First-principles data

rhombohedral CsMg(BF<sub>4</sub>)<sub>3</sub> (space group R-3), species: BF3 by DFT (r2SCAN) => energy to give off solid BF3 0.35 eV per formula unit of BF₃, relative mass loss Δm/m<sub>0</sub> for the first BF<sub>3</sub> release step 32.5 %